| Crystal | Space group | Functional | Result |
|---|---|---|---|
| Sr5Ga2As6 | #55 | r2SCAN+rVV10 | band center ε_4p − E_VBM of occupied As states -2.19 eV |
| Cs2Sn2SeS2 | #12 | r2SCAN+rVV10 | band center ε_4p − E_VBM of occupied Se states -2.34 eV; number of electrons in occupied 3p states per S atom 4.9; band center ε_3p − E_VBM of occupied S states -2.96 eV |
| Ba2InGaS5 | Cmc21 | r2SCAN+rVV10 | band center ε_4s − E_VBM of occupied Ga states -7.13 eV; number of electrons in occupied 4p states per Ga atom 1.7; number of electrons in occupied 3p states per S atom 5.0; band center ε_3p − E_VBM of occupied S states -1.60 eV |
| BaPbSnCl6 | P42nm | r2SCAN+rVV10 | band center ε_5s − E_VBM of occupied Sn states -4.55 eV; number of electrons in occupied 5p states per Sn atom 1.3; number of electrons in occupied 3p states per Cl atom 5.6; band center ε_3p − E_VBM of occupied Cl states -2.56 eV |
| KNa2InCl4 | #10 | r2SCAN+rVV10 | band center ε_3p − E_VBM of occupied Cl states -2.54 eV |
| Rb2MgPa2Te6 | #12 | r2SCAN+rVV10 | band center ε_5s − E_VBM of occupied Te states -10.73 eV; number of electrons in occupied 5p states per Te atom 4.7; band center ε_5p − E_VBM of occupied Te states -2.33 eV |
| CsBeSbTe3 | #11 | r2SCAN+rVV10 | band center ε_5s − E_VBM of occupied Te states -10.78 eV; number of electrons in occupied 5p states per Te atom 4.5; band center ε_5p − E_VBM of occupied Te states -2.23 eV |
| tetragonal CsPb2Br5 | #140 | r2SCAN+rVV10 | band center ε_4p − E_VBM of occupied Br states -1.27 eV |
| KCrP2SeS6 | C2 | r2SCAN+rVV10 | band center ε_4p − E_VBM of occupied Se states -2.65 eV; number of electrons in occupied 3p states per S atom 4.6; band center ε_3p − E_VBM of occupied S states -2.46 eV |
| Cs3TlTe4 | Immm | r2SCAN+rVV10 | band center ε_5s − E_VBM of occupied Te states -10.37 eV; number of electrons in occupied 5p states per Te atom 4.6; band center ε_5p − E_VBM of occupied Te states -1.63 eV |
| Cs2Ce2TeS3 | #156 | r2SCAN+rVV10 | band center ε_5s − E_VBM of occupied Te states -10.67 eV; number of electrons in occupied 5p states per Te atom 4.7; band center ε_5p − E_VBM of occupied Te states -2.11 eV; number of electrons in occupied 3p states per S atom 4.9; band center ε_3p − E_VBM of occupied S states -3.06 eV |
| Tl(H2S)(SH) | P-1 | r2SCAN+rVV10 | band center ε_3p − E_VBM of occupied S states -2.84 eV |
| Rb2TiBr5Cl | #107 | r2SCAN+rVV10 | band center ε_3p − E_VBM of occupied Cl states -2.32 eV |
| K2ThSeS2 | #12 | r2SCAN+rVV10 | band center ε_4p − E_VBM of occupied Se states -0.79 eV; number of electrons in occupied 3p states per S atom 4.9; band center ε_3p − E_VBM of occupied S states -1.12 eV |
| CsLiTlI3 | #63 | r2SCAN+rVV10 | band center ε_5p − E_VBM of occupied I states -1.62 eV |
| Tl8SeI3Cl3 | #166 | r2SCAN+rVV10 | band center ε_5p − E_VBM of occupied I states -1.86 eV; number of electrons in occupied 3p states per Cl atom 5.4; band center ε_3p − E_VBM of occupied Cl states -2.88 eV |
| Ga5As3S3 | #25 | DFT-r2SCAN | band center ε_4p − E_VBM of occupied As states -3.07 eV; number of electrons in occupied 3p states per S atom 4.6; band center ε_3p − E_VBM of occupied S states -3.00 eV |
| ordered SiTe0.5Se1.5 | #8 | r2SCAN+rVV10 | band center ε_4p − E_VBM of occupied Se states -2.66 eV |
| CsPuCl4 | #14 | r2SCAN+U | band center ε_3p − E_VBM of occupied Cl states -2.60 eV |
| ordered La2Se2.5S0.5 | #71 | r2SCAN+rVV10 | band center ε_3p − E_VBM of occupied S states -2.29 eV |
| Zr3TeBr7 | P3m1 | r2SCAN+rVV10 | band center ε_4p − E_VBM of occupied Br states -3.99 eV |
| ZnAl4As4Se | #160 | DFT-r2SCAN | band center ε_4p − E_VBM of occupied As states -2.51 eV; number of electrons in occupied 4p states per Se atom 5.0; band center ε_4p − E_VBM of occupied Se states -3.19 eV |
| Rb2InSnBr5 | #36 | r2SCAN+rVV10 | band center ε_5s − E_VBM of occupied Sn states -5.68 eV; number of electrons in occupied 5p states per Sn atom 1.5; number of electrons in occupied 4p states per Br atom 5.5; band center ε_4p − E_VBM of occupied Br states -2.96 eV |
| CsAcMnTe3 | #11 | r2SCAN+rVV10 | band center ε_5f − E_VBM of occupied Ac states -1.99 eV; number of electrons in occupied 5s states per Te atom 1.7; band center ε_5s − E_VBM of occupied Te states -9.95 eV; number of electrons in occupied 5p states per Te atom 4.8; band center ε_5p − E_VBM of occupied Te states -1.41 eV |
| SrAgSbS3 | #11 | DFT-r2SCAN | band center ε_3p − E_VBM of occupied S states -2.71 eV |
| Ba2GaGeP | #11 | r2SCAN+rVV10 | band center ε_4s − E_VBM of occupied Ge states -7.67 eV; number of electrons in occupied 4p states per Ge atom 3.5; band center ε_4p − E_VBM of occupied Ge states -1.49 eV; number of electrons in occupied 3p states per P atom 4.6; band center ε_3p − E_VBM of occupied P states -1.91 eV |
| Ca3Sb2Te2S4 | R-3m | r2SCAN+rVV10 | band center ε_5p − E_VBM of occupied Te states -2.59 eV; number of electrons in occupied 3p states per S atom 5.2; band center ε_3p − E_VBM of occupied S states -2.71 eV |
| chalcostibite-type copper antimony diselenide | - | r2SCAN+rVV10 | band center ε_4p − E_VBM of occupied Se states -3.57 eV |
| Cs2AgLaI6 | #164 | r2SCAN+rVV10 | band center ε_4f − E_VBM of occupied La states -1.15 eV; number of electrons in occupied 5p states per I atom 5.5; band center ε_5p − E_VBM of occupied I states -1.66 eV |
| Rb4HgP2S8 | P-1 | r2SCAN+rVV10 | band center ε_3p − E_VBM of occupied S states -1.94 eV |
| TaAsPCl13 | #36 | r2SCAN+rVV10 | band center ε_3p − E_VBM of occupied Cl states -2.16 eV |
| Li3Cr2NpS6 | C2/m | DFT-r2SCAN | band center ε_3p − E_VBM of occupied S states -3.61 eV |